Calculated properties

r²SCAN+rVV10 gives the band of the Si-Cl stretch of Cl bonded to Si (2 modes per cell) at the reacting site after the step SiH2Cl2(g) → SiH2Cl* + Cl* (at the two atoms of one dimer (bare Si and bare Si)) on (2×1) Si(001) with H termination everywhere else (slab model with a cell area of 2.4 nm²) (remark: the product may have lower forms) a mean length of the bonds involved in the stretch of 2.072 Å and an axial component of the bond's Cartesian interatomic force constant of 13.9 eV/Å².
DFT-r2SCAN gives Ru (P63/mmc, no. 194) (stretched equally in all directions within (11-20), thickness unconstrained) a perpendicular strain ε⊥ at an in-plane biaxial strain of 0.8% of -0.5 %, a perpendicular strain ε⊥ at an in-plane biaxial strain of 2% of -1.1 %, a perpendicular strain ε⊥ at an in-plane biaxial strain of 4% of -2.1 % and a perpendicular strain ε⊥ at an in-plane biaxial strain of 6% of -3.0 %.
ωB97M-V//r²SCAN+rVV10 predicts that the ligand transfer F* + TiCl4 → Cl* + TiFCl3, which hands Cl to a top Sc atom (originally bonded to 5 F) on five-coordinate site of ScF3(100) (in-plane supercell area: 1.62 nm2) (remark: not checked against measurements) has a most strongly bound state energy found, relative to the isolated reactants of -2.05 eV and a reaction energy from the most strongly bound state found to the separated products of 1.80 eV.
DD-r²SCAN + one-dimensional multiphonon theory with HSE06 coupling predicts that the vacancy–N complex (V_Zn–N_O) in B4 ZnO (spin state with total moment 2 μB for defect charge +1 and 1 μB for defect charge 0, metastable form of the defect at charge +1) (remark: one charge is never the lowest (negative U); from an extrapolated curve; other routes probably dominate; such values missed their lab check badly, and real capture can be far faster) has a σn(T = 300 K) for direct multiphonon capture of an electron at a defect of charge +1 of 1.8e-17 cm².
RPBE//rev-vdW-DF2 gives adsorbed NiI2 on Al-terminated Ni2Al3(10-11) (remark: the same calculation in rev-vdW-DF2 missed its lab check) an adsorption energy, with more negative values meaning stronger binding of -4.52 eV and a formation energy, ΔE_form, using solid Ni, HI gas and H2 gas as references of -4.12 eV.
B3LYP-D4/C-PCM predicts that the first transition state in the aqueous cleavage of the Si-O bond of Si(OSiH3)2(O⁻)-OSiH3 (a cluster model of SiO2 in an alkali) by HF (3 further explicit waters, etchant at 1 mol/L, associative path; at this point: Si-F forms) has a silicon–oxygen separation along the bond to the leaving group of 1.639 Å, an abs(ν_imag) of 117 cm⁻¹, a forming Si–F bond distance of 2.265 Å and a ∠(forming bond, bond to LG) of 81 °.
r²SCAN on r²SCAN+rVV10 geometries predicts that a Mo atom (in ClMoO2; bonded to 2 O and Cl, and to Ag of the surface) of the adsorbed product of the step MoO2Cl2 → MoO2Cl* + Cl* on bare Ag(111) surface (adsorption density 0.87 nm⁻²) (remark: the product may have lower forms) has a Mo Bader charge (ground state) of 2.00 e, a Bader charge on Mo in the core-hole state, including the charge of the hole of 1.56 e and an increase in the adsorbate's Bader electron population with the core hole (an overestimate of the charge transfer) of 1.18.
r²SCAN on r²SCAN+rVV10 geometries predicts that reacted AlMe3 (split into CH3Al (on Pt) and 2 × CH3 (on Pt)) on bare Pt(111) surface (adsorption density 0.94 nm⁻²) (remark: other products may be lower) has a surface work function in the presence of the adsorbate of 4.96 eV.